DFT results

According to SevenNet-0 (machine-learned potential), Hg3S2Se (R3m) has a frequency of the lowest Γ-point optical mode (negative values denote imaginary frequencies) of 20.05 cm-1. At the PET-OMat-S (machine-learned potential) level, ZnWN2 (P63mc) shows a frequency of the lowest Γ-point optical mode (negative values denote imaginary frequencies) of 47.26 cm-1. At the DFT (PBEsol) level, ordered Mg0.5Hg0.5S0.25Se0.25Te0.5 (Cmm2) (in the Cd2Hg2SSeTe2 lattice) shows a frequency of the lowest Γ-point optical mode (negative values denote imaginary frequencies) of 19.12 cm-1. According to optB88-vdW+U, CrP2 (P63/mmc) has a frequency of the lowest Γ-point optical mode (negative values denote imaginary frequencies) of 108.3 cm-1. At the bond-order (force field) level, ZnTe (P6422) (remark: doubtful: it relaxed to a cell whose proportions differ from the given one's by over 8%) shows a frequency of the lowest Γ-point optical mode (negative values denote imaginary frequencies) of 35.59 cm-1. According to PET-MAD-S 1.6 (machine-learned potential), NbIrP (P-62m) has a frequency of the lowest Γ-point optical mode (negative values denote imaginary frequencies) of 108.7 cm-1. At the r2SCAN meta-GGA level, ordered RbInSi0.5Ge1.5O6 (P1) (in the K2In2SiGe3O12 lattice) shows a frequency of the lowest Γ-point optical mode (negative values denote imaginary frequencies) of 60.13 cm-1, an average ε∞ of 3.239 and an isotropically averaged refractive index n(λ → ∞) of 1.800. According to EAM (force field), FePd2Cu (P4/mmm) (uniaxial ε_[001] = +1.5%, ε⊥ = 0) has a frequency of the lowest Γ-point optical mode (negative values denote imaginary frequencies) of 96.08 cm-1. At the GFN1-xTB (tight binding) level, SnCGeSi5 (Pmm2) (+6.75% shear deformation between [001] and [010]) shows a frequency of the lowest Γ-point optical mode (negative values denote imaginary frequencies) of 52.31 cm-1. At the HSE06 hybrid DFT level, MnRu2Bi (Fm-3m) shows a frequency of the lowest Γ-point optical mode (negative values denote imaginary frequencies) of 174.6 cm-1. According to DFT (PBEsol), HfCu3S4 (P-43m) has a frequency of the lowest Γ-point optical mode (negative values denote imaginary frequencies) of 80.59 cm-1. At the PET-OMat-S (machine-learned potential) level, GaP (P63/mmc) (at p = 2 GPa) shows a frequency of the lowest Γ-point optical mode (negative values denote imaginary frequencies) of 64.65 cm-1. At the DFT (PBEsol) level, Ag2ScInS4 (I-4) (+2.4% shear deformation between [001] and [100]) shows a frequency of the lowest Γ-point optical mode (negative values denote imaginary frequencies) of 30.98 cm-1, an average ε∞ of 7.168 and an isotropically averaged refractive index n(λ → ∞) of 2.677. At the PET-OMat-S (machine-learned potential) level, HgCd5Se2Te4 (P3m1) shows a frequency of the lowest Γ-point optical mode (negative values denote imaginary frequencies) of 17.89 cm-1, a Tr(κL)/3 at 300 K of 1.551 W/(m·K), a basal-plane (⊥ c) lattice thermal conductivity at T = 300 K of 1.601 W/(m·K), a c-axis κ_lat at 300 K of 1.450 W/(m·K) and an orientation-averaged phonon thermal conductivity at 300 K for isotopically pure material of 1.562 W/(m·K). At the r2SCAN meta-GGA level, CsNbBr6 (R-3m) (in the CsNbCl6 lattice) shows a frequency of the lowest Γ-point optical mode (negative values denote imaginary frequencies) of -36.70 cm-1, an average ε∞ of 5.155 and an isotropically averaged refractive index n(λ → ∞) of 2.271. At the r2SCAN meta-GGA level, Co2AlSi2 (P-3m1) ((10-10)-plane biaxial strain: -0.75%) shows a frequency of the lowest Γ-point optical mode (negative values denote imaginary frequencies) of 221.6 cm-1.